| formula | space group | system | functional | remark | orbital magnetoresistance with the field perpendicular to the current (three-axis average, field × mean free path = 100 T nm) [%] | orbital magnetoresistance with the field perpendicular to the current (three-axis average, field × mean free path = 1000 T nm) [%] | orbital Δρ/ρ (B ∥ I, three-axis average, Bℓ = 100 T nm) [%] | orbital Δρ/ρ (B ∥ I, three-axis average, Bℓ = 1000 T nm) [%] |
|---|---|---|---|---|---|---|---|---|
| Sc5Re2C7 | Cmmm | r2SCAN structure, axes c < a < b | PBEsol + Boltzmann transport with a constant mean free path | not checked against measurements | 1.9 | 54 | 0.97 | 19 |
| pentatungsten trisilicide | I4/mcm | at the r2SCAN equilibrium geometry | r²SCAN + Boltzmann transport with a constant mean free path | not checked against measurements | 2.1 | 53 | 0.73 | 12 |
| BaCu₄As₂ | R-3m | at the r2SCAN equilibrium geometry | LAK + Boltzmann transport with a constant mean free path | not checked against measurements | 1.0 | 41 | 0.41 | 13 |
| SrNi2P4 | Fddd | r2SCAN structure, axes a < b < c | PBEsol + Boltzmann transport with a constant mean free path | not checked against measurements | 2.1 | 57 | 0.73 | 17 |
| Sc₃Rh₅B₂ | P4/mbm | at the r2SCAN equilibrium geometry | LAK + Boltzmann transport with a constant mean free path | not checked against measurements | 3.1 | 68 | 1.7 | 38 |
| Ti₃B₄ | Immm | structure optimized with r2SCAN, axes chosen so that c > b > a | PBEsol + Boltzmann transport with a constant mean free path | not checked against measurements | 1.3 | 34 | 0.43 | 11 |
| HfSb | P2₁3 | at the r2SCAN equilibrium geometry | PBEsol + Boltzmann transport with a constant mean free path | not checked against measurements | 0.77 | 25 | 0.20 | 4.6 |
| Zr₅Sn₃S | P6₃/mcm | at the r2SCAN equilibrium geometry | PBEsol + Boltzmann transport with a constant mean free path | not checked against measurements | 2.6 | 55 | 1.4 | 25 |
| LiIrSn4 | I4/mcm | r2SCAN structure | PBEsol + Boltzmann transport with a constant mean free path | not checked against measurements | 6.1 | 180 | 2.9 | 36 |
| RbAu₄In₂ | I4/mcm | at the r2SCAN equilibrium geometry | r²SCAN + Boltzmann transport with a constant mean free path | not checked against measurements | 8.5 | 160 | 5.1 | 58 |
| YSn₂ | Cmcm | r²SCAN meta-GGA geometry, axes labelled b, a, c from longest to shortest | HSE06 + Boltzmann transport with a constant mean free path | not checked against measurements | 2.0 | 44 | 1.1 | 21 |
| Ag5Pb2O6 | P-31m | r2SCAN structure | r²SCAN with spin–orbit coupling + Boltzmann transport with a constant mean free path | not checked against measurements | 0.14 | 10 | 0.008 | 0.40 |